{"compound": "In2TeSe", "space_group": "R3m", "system": "sheet, 2 layers", "method": "PBE+D4", "cleaving energy [J m-2]": 0.3}
{"compound": "BaPSe3", "space_group": "P21/c", "system": "(010) surface, 12.2 Å film", "method": "PBE", "surface energy per unit area [J m-2]": 0.4}
{"compound": "6H-zinc monosulfide(101̄0) surface", "space_group": "#186", "system": "7.8 Å slab", "method": "PBE", "conduction band minimum below the vacuum level [eV]": 4.2, "measured": "ZnS (cubic, F-43m): electron affinity = 3.9 eV (298 K)"}
{"compound": "ordered Mg₀.₅Zn₀.₅SiO₃", "space_group": "#146", "method": "rigid-ion Morse (force field)", "volume [Å3/atom]": 9}
{"compound": "Si₃Ge₂Sn(112̄0) surface", "space_group": "#156", "system": "hydrogen-terminated film, 8.1 Å thick", "method": "PBE", "IP [eV]": 4.6}
{"compound": "zirconium monosilicide (ZrSi)", "space_group": "#194", "method": "PBEsol", "remark": "doubtful", "density of states N(E) averaged over approximately E_F ± 0.2 eV [states/eV per atom]": 0.377}
{"compound": "NiH", "space_group": "Fm-3m", "system": "(110) surface, 15.8 Å film", "method": "PBE", "remark": "doubtful", "density of states N(E) averaged over approximately E_F ± 0.2 eV [states/eV per atom]": 0.511}
{"compound": "ordered Ga₀.₅Al₀.₅Sb₀.₂₅As₀.₇₅(112̄0) surface", "space_group": "#160", "system": "4.1 Å slab", "method": "PBE", "surface energy per unit area [J m-2]": 0.4}
{"compound": "NbWS4", "system": "sheet", "method": "LDA", "density of states N(E) averaged over approximately E_F ± 0.4 eV [states/eV per atom]": 0.437}
{"compound": "InGa₂N₃", "space_group": "#8", "system": "neutral interstitial Cu, 24 atoms per supercell, pure elements as reference", "method": "PET-OMat-S (machine-learned potential)", "formation energy [eV]": 3.8}
{"compound": "PtNiSi₂(100) surface", "space_group": "#31", "system": "3.5 Å slab", "method": "PBE", "nearest-neighbor distance averaged over all atoms [Å]": 2.248, "height difference between the highest and lowest nuclei in the film [Å]": 1.781, "closest atom–atom distance [Å]": 2.201}
{"compound": "AlCu", "system": "(110) film, ~14 Å thick, outermost Al replaced by Sn", "method": "LDA", "density of states N(E) averaged over approximately E_F ± 0.2 eV [states/eV per atom]": 0.319}
{"compound": "HgZnS2", "space_group": "P3m1", "system": "(11-20) surface, 3.9 Å film", "method": "PBE", "IP [eV]": 6.1}
{"compound": "TiRuSi", "system": "(001) film, ~7 Å thick, indexed on the ordered crystal's axes", "method": "LDA", "work function [eV]": 3.9}
{"compound": "Co2ZrSi2", "space_group": "I4/mmm", "method": "rev-vdW-DF2", "density of states N(E) averaged over approximately E_F ± 0.2 eV [states/eV per atom]": 0.508}
{"compound": "Sc4Ir7Si6", "space_group": "Im-3m", "system": "Sb substituting for Si, 1 in 12", "method": "r2SCAN", "density of states N(E) averaged over approximately E_F ± 0.4 eV [states/eV per atom]": 0.353}
{"compound": "TiNiGe(010) surface", "space_group": "#62", "system": "7.5 Å slab", "method": "SevenNet-l3i5 (machine-learned potential)", "surface energy per unit area [J m-2]": 1.8}
{"compound": "HfSn₃Se₂S₆", "space_group": "#12", "method": "revPBE", "electron effective mass m* [m_0]": 0.50}
{"compound": "BeZnSnGeP₄(100) surface", "space_group": "#82", "system": "5.4 Å slab", "method": "revPBE", "remark": "doubtful: it includes the strain energy of another functional's geometry", "surface energy per unit area [J m-2]": 0.9}
{"compound": "ordered GaP₀.₇₅As₀.₁₂₅Sb₀.₁₂₅", "space_group": "#8", "method": "PBE", "directionally averaged hole effective mass (harmonic mean) [m_0]": 0.166}
{"compound": "ordered CuIn₀.₅Ga₀.₅O₂(112̄0) surface", "space_group": "#164", "system": "6.4 Å slab", "method": "PBE", "nearest-neighbor distance averaged over all atoms [Å]": 1.889, "height difference between the highest and lowest nuclei in the film [Å]": 5.179, "closest atom–atom distance [Å]": 1.848}
{"compound": "SrCaGe", "space_group": "#62", "method": "PBEsol+D3(BJ)", "computed direct gap E_g,dir [eV]": 0.492}
{"compound": "ScInGa₂O₆", "space_group": "#146", "method": "SevenNet-l3i5 (machine-learned potential)", "E_form [eV per atom]": -2.2}
{"compound": "Y₂AlSi₂(100) surface", "space_group": "#71", "system": "8.1 Å slab", "method": "PW91", "remark": "doubtful", "density of states N(E) averaged over approximately E_F ± 0.2 eV [states/eV per atom]": 0.634}
{"compound": "Ni3Cd2Sn2", "space_group": "C2/m", "system": "In substituting for Sn, 25% In", "method": "PBE", "a-axis lattice constant [Å]": 12.14, "unit cell dimension b [Å]": 4.263, "c [Å]": 5.150, "mean dopant-site bond length (CN = 5) [Å]": 2.704, "change in average atomic volume [%]": -0.041}
{"compound": "lithium hydride (LiH)", "space_group": "#225", "system": "(110) surface, 12.6 Å slab", "method": "PBEsol", "surface energy per unit area [J m-2]": 0.8}
{"compound": "AgCdSb", "space_group": "#216", "system": "S incorporated on the Sb sublattice, sublattice concentration 1/8", "method": "PBE", "remark": "doubtful", "substitution energy [eV]": 0.2}
{"compound": "CdCl2", "space_group": "R-3m", "system": "sheet, 3 layers", "method": "PET-OMat-S+D3(BJ) (machine-learned potential)", "cleaving energy [J m-2]": 0.2}
{"compound": "rocksalt magnesium monosulfide", "space_group": "#225", "system": "neutral Mg monovacancy, periodic cell with 54 atoms", "method": "PBE0", "remark": "doubtful", "total magnetic moment per cell [Bohr magnetons]": 2}
{"compound": "Zr₂CN(110) surface", "space_group": "#123", "system": "11.5 Å slab", "method": "PBE", "remark": "doubtful: it includes the strain energy of another functional's geometry", "surface energy per unit area [J m-2]": 1.4}
{"compound": "Mn₂AlAs", "space_group": "#4", "method": "PBE", "remark": "doubtful: the average over energy may be far from the value at the Fermi level itself, and can even change the other way", "density of states N(E) averaged over approximately E_F ± 0.4 eV [states/eV per atom]": 0.670, "spin polarization near the Fermi level [%]": -17.09}
{"compound": "CdHfAs₂O₈(100) surface", "space_group": "#119", "system": "6.9 Å slab", "method": "MACE-MPA-0 (machine-learned potential)", "surface energy per unit area [J m-2]": 0.3}